Simulation summary

[MEAM (force field)] Al₂Ni (P3̄m1, No. 164): mean atomic volume = 14 Å3/atom
[DFT-PBEsol] B20 ruthenium monosilicide, point defect Si_Ru⁰, calculated in a cell of 32 atoms: average outward relaxation of the first-neighbor shell around the defect = -0.002 Å, largest displacement of a host atom = 0.191 Å
[PW91] CoFe (Cmmm, No. 65), (010) surface, 10.0-Å-thick slab: WF = 4.2 eV
[SCAN] Rb₂ZnNiCl₆ (P3̄, No. 147), point defect V_Cl⁰, calculated in a cell of 30 atoms: total spin moment per cell = 5 Bohr magnetons, maximum site-projected spin moment = 1.569 Bohr magnetons